Calculated properties

According to DFT-r2SCAN, Mg<sub>2</sub>CdZnS<sub>4</sub> [C2/m, monoclinic] has a volume per atom of 18.0 A^3/atom.
At the DFT-PBE level, Ag5CuSn2 [Pmm2] shows a cell length a of 4.784 Å, a lattice parameter b of 5.939 Å, a c-axis length of 5.259 Å, a ρ<sub>calc</sub> of 9.338 g cm⁻³, a mean nearest-neighbour (NN) spacing of 2.922 Å and an average bond length from Sn to its 12 closest atoms of 2.988 Å.
According to DFT-PBEsol, Nb<sub>4</sub>CNO<sub>2</sub> [R-3m, rhombohedral] ((2+2) SL) has a ΔE<sub>f</sub> of -1.35 eV atom⁻¹.
At the PET-MAD-S 1.6 (machine-learned potential) level, WTiIr<sub>2</sub> [Pmm2, orthorhombic] shows a ΔE<sub>f</sub> of -0.56 eV atom⁻¹.
According to DFT-PBE, LaLuTa<sub>2</sub>O<sub>8</sub> [P-1, triclinic] ((2+2) SL) has a ΔE<sub>f</sub> of -3.26 eV atom⁻¹.
At the r2SCAN+rVV10 level, a two-dimensional structure of molybdenum ditelluride (MoTe<sub>2</sub>) (bilayer, 180° twist, Te on top of Te) shows an E<sub>vac</sub> − E<sub>CBM</sub> of 3.91 eV.
According to DFT (LDA), a sheet of WS2 has an E<sub>vac</sub> − E<sub>CBM</sub> of 3.66 eV.
According to DFT-PBE, RbLaHfZrO<sub>6</sub> [Amm2, orthorhombic] ((2+2) SL) has a ρ<sub>calc</sub> of 6.771 g cm⁻³, a mean nearest-neighbour (NN) spacing of 2.200 Å, a cell length a of 16.70 Å, a lattice parameter b of 5.864 Å, a c-axis length of 5.911 Å and an average bond length from Zr to its 6 closest atoms of 2.105 Å.
According to r2SCAN+D3(BJ), a sheet of SnSe2 (two layers, turned 180°, Se over Se) has a calculated E<sub>gap</sub> of 0.99 eV.
According to DFT-PBE, BaSrCl<sub>4</sub> [P4/mmm, tetragonal] ((1+1) SL) has a ρ<sub>calc</sub> of 3.248 g cm⁻³, a mean nearest-neighbour (NN) spacing of 3.094 Å, a cell length a of 5.089 Å, a c-axis length of 7.240 Å, an average bond length from Sr to its 8 closest atoms of 3.079 Å and an average bond length from Ba to its 8 closest atoms of 3.167 Å.
According to PET-MAD-S 1.6 (machine-learned potential), PtSeTe [P3m1, trigonal] (remark: doubtful: it relaxed to a cell whose proportions differ from the given one's by over 8%) has a ΔE<sub>f</sub> of -0.45 eV atom⁻¹.
According to DFT-PBEsol, NbMoSe<sub>2</sub>S<sub>2</sub> [P3m1, trigonal] ((2+2) SL) (remark: doubtful) has an average DOS within approximately ±0.4 eV of the Fermi level of 0.384 states/eV per atom.
At the RPBE level, GaBiSb<sub>2</sub>Se<sub>6</sub> [P1, triclinic] ((2+2) SL) shows a harmonic average of the effective mass of holes over crystal directions of 0.650 m_0.
At the optB88-vdW level, CoPtGeSi [P4mm, tetragonal] (remark: doubtful) shows an average DOS within approximately ±0.4 eV of the Fermi level of 0.525 states/eV per atom.
At the MACE-MPA-0 (machine-learned potential) level, ZnHgHf<sub>2</sub>O<sub>6</sub> [R32, rhombohedral] ((1+1) SL) shows a volume per atom of 12.7 A^3/atom.
According to DFT-PBEsol, Co<sub>2</sub>Pt<sub>3</sub>Ni<sub>3</sub> [Pmmm, orthorhombic] has an average DOS within approximately ±0.4 eV of the Fermi level of 1.367 states/eV per atom, an electron spin polarization in an energy window around E<sub>F</sub> of -54.71 % and a maximum local spin moment of 1.821 μB.
At the GFN1-xTB (tight binding) level, rhombohedral Ga2InAlSbAs3 [R3m] ((1,1) superlattice) shows a volume per atom of 25.0 A^3/atom.
At the PET-OMAD-S (machine-learned potential) level, Lu<sub>2</sub>Au<sub>2</sub>SnGe [P3m1, trigonal] ((1+1) SL) shows a shear modulus (VRH average) of 37.91 GPa, a Young's modulus (Voigt–Reuss–Hill average) of 99.84 GPa, a highest zone-center phonon frequency of the computed cell of 171.4 cm⁻¹, a ν<sub>H</sub> of 0.317, a polycrystalline longitudinal elastic wave velocity v<sub>l</sub> of 3.374 km/s and a polycrystalline shear wave velocity of 1.747 km/s.
At the DFT (LDA) level, CdZnSSe [P3m1] shows a harmonic average of the effective mass of holes over crystal directions of 0.246 m_0.
At the DFT-r2SCAN level, InGaSb2 [P3m1] (2 + 2 superlattice) shows a ρ<sub>calc</sub> of 5.540 g cm⁻³, a mean nearest-neighbour (NN) spacing of 2.723 Å, a cell length a of 4.474 Å, a c-axis length of 14.80 Å, an average bond length from In to its 4 closest atoms of 2.800 Å and an average bond length from Ga to its 4 closest atoms of 2.707 Å.
At the DFT-PBEsol level, Rb<sub>2</sub>KAuO [P4/mmm, tetragonal] shows a ΔE<sub>f</sub> of -0.65 eV atom⁻¹.
According to DFT-PBE, ZrTiN<sub>2</sub> [P-6m2, hexagonal] ((1+1) SL) has a volume per atom of 10.9 A^3/atom.
At the DFT-PBE level, Ti2AlSb [Pmmm] shows a ΔE<sub>f</sub> of -0.30 eV atom⁻¹.
At the DFT-PBEsol level, Cu<sub>3</sub>Te<sub>2</sub> [P4mm, tetragonal] shows a cell length a of 3.994 Å, a c-axis length of 5.904 Å, a ρ<sub>calc</sub> of 7.862 g cm⁻³, a mean nearest-neighbour (NN) spacing of 2.603 Å and an average bond length from Te to its 5 closest atoms of 2.653 Å.
At the MACE-MPA-0 (machine-learned potential) level, epsilon-titanium hydride [I4/mmm, tetragonal] (remark: doubtful: it relaxed to a cell whose proportions differ from the given one's by over 8%) shows a ΔE<sub>f</sub> of -0.57 eV atom⁻¹. In experiments on TiH2 (I4/mmm), the formation enthalpy is -144.3 kJ/mol (298.15 K).
At the DFT-r2SCAN level, SnPbSi<sub>2</sub>CGe<sub>3</sub> [Pm, monoclinic] ((2+2) SL) shows a volume per atom of 22.7 A^3/atom.
According to DFT-PBEsol, cubic barium stannate [Pm-3m, cubic] has a ΔE<sub>f</sub> of -2.30 eV atom⁻¹.
At the PET-OMat-S (machine-learned potential) level, ZrNbC<sub>2</sub> [P4/mmm, tetragonal] shows a ΔE<sub>f</sub> of -0.73 eV atom⁻¹.
At the PBE+D3(BJ) level, MoWS<sub>2</sub>Se<sub>2</sub> [P3m1, trigonal] ((2+2) SL) shows a volume per atom of 18.5 A^3/atom.
At the DFT-PBE level, Al<sub>4</sub>P<sub>3</sub>As [Amm2, orthorhombic] shows a CBM effective mass of 0.31 m_0.
According to DFT-PBE, H<sub>2</sub>Cd<sub>2</sub>O<sub>2</sub>BrCl [P3m1, trigonal] ((2+2) SL) has a harmonic average of the effective mass of holes over crystal directions of 0.905 m_0.
According to PW91, Co<sub>4</sub>Mn<sub>2</sub>TiSb [P4/mmm, tetragonal] ((1+1) SL) has a calculated E<sub>gap</sub> of 0.00 eV.